First-principles data

Calculations on the bond scission of adsorbed NH$_{2}$N that gives NH$_{2}$* and N* on rhodium (100) with harmonic transition-state theory on optB88-vdW//rev-vdW-DF2 (remark: the same calculation in rev-vdW-DF2 missed its lab check on barriers) yield a log10 of the forward rate constant in s⁻¹ (200 °C) of 6.1, a log10 of the forward rate constant in s⁻¹ (300 °C) of 7.2, a log10 of the forward rate constant in s⁻¹ (400 °C) of 7.9 and a log10 of the backward rate constant in s⁻¹ (300 °C, per site at unit coverages) of -4.7.

Calculations on the reaction Ir(Me-amd)(CO)2* → Ir(CH3NC(CH3)NCH2)(CO)2* + H* on Ir(111) precovered with 5.6 CO per nm² (1.61 nm² cell, Me-amd: N,N'-dimethylacetamidinate) with harmonic transition-state theory on RPBE//rev-vdW-DF2 (remark: may be too fast, as any rise to the separated fragments isn't counted; the reactant is unbound in this method, so this means little) yield a log10 of the forward rate constant in s⁻¹ (200 °C) of -1.9, a log10 of the forward rate constant in s⁻¹ (300 °C) of 0.4 and a log10 of the forward rate constant in s⁻¹ (400 °C) of 2.0.